First-principles data

Task: estimate the PET-OMAD-S (machine-learned potential) result for Ge_{Sn} in cadmium tin telluride (CdSn2Te3) in #139 (1/10 substitution).
Answer: substitution energy 0.4 eV

Q: What does PET-OMAD-S (machine-learned potential) give for ordered Cu5Hg2Al0.5Ga0.5 in #65?
A: The atomic volume is 14 Å3/atom.

Task: estimate the r2SCAN+rVV10 result for a neutral Al-on-Ag antisite (next to 2 Ag, 6 Al and 4 Co) in Co3Ag2Al3 in C2 (32-atom cell).
Answer: DOS near E_F (about ±0.4 eV) 0.397 states/eV per atom, spin polarization near E_F -26.06 %, net spin magnetic moment per cell 17.39 μ_B and largest single-site spin moment (m_max) 1.612 μ_B

Task: estimate the r²SCAN result for W_{V} in Y-V-Ir compound Y2VIr3 in #166 (1/4 substitution).
Answer: DOS near E_F (about ±0.4 eV) 0.542 states/eV per atom

Task: estimate the HSE06 result for Mg2AgO6I in R3.
Answer: theoretical occupied-unoccupied gap 2.416 eV

Task: estimate the PBEsol+DMFT result for the (001) surface of Tl2RuCl2Br4 in C2/m (11.6 Å film).
Answer: largest lasting magnetic moment of any d shell in the paramagnetic regime 1.718 μ_B and maximum equal-time d-shell moment 2.118 μ_B

Q: What does vdW-DF3-opt2 give for V_{Sc}^{0} (next to 3 P and 3 S) in Sc6P2S3O in #2 (36-atom simulation cell)?
A: The DOS near E_F (about ±0.4 eV) is 0.373 states/eV per atom.

Q: What does PET-OMat-S (machine-learned potential) give for the V-Cu compound VCu2 in #139?
A: The formation energy is 0.1 eV per atom.

Task: estimate the PBE0 result for ordered CaAlSi0.5Ge0.5O4F in #5.
Answer: atomic volume 11 Å3/atom

Q: What does r2SCAN+D3(BJ) give for ordered Hf0.8Zr0.2S0.8Se1.2 in #8?
A: The harmonic mean of the directional hole effective masses is 0.296 m_e.

Q: What does PBEsol+SOC give for niobium monoxide (NbO) in #221?
A: The DOS near E_F (about ±0.4 eV) is 0.405 states/eV per atom.

Q: What does PBEsol give for Fe substituting for Ga in hexagonal InGaO3 in P63/mmc (1 in 6) (remark: doubtful: two programs disagree under PBEsol)?
A: The substitution energy is 2.0 eV.

Task: estimate the HSE06 result for the (010) surface of ordered MgGe0.5Si0.5N2 in #31 (11.4 Å thick film).
Answer: surface formation energy 1.5 J m⁻²

Q: What does MS-PBEl give for the (110) surface of Ba-Ca-Mg compound BaCa2Mg in #123 (11.1 Å thick film)?
A: The DOS near E_F (about ±0.2 eV) is 1.349 states/eV per atom.

Task: estimate the HISS result for the (11-20) surface of ordered In0.75Ga0.25P0.25Sb0.75 in #160 (11.1 Å thick film).
Answer: ionization potential 5.2 eV

Task: estimate the HISS result for a (010) film of Mg2BN2Br (about 10 Å thick, with Al for the outermost B).
Answer: theoretical direct gap E_g,dir 3.427 eV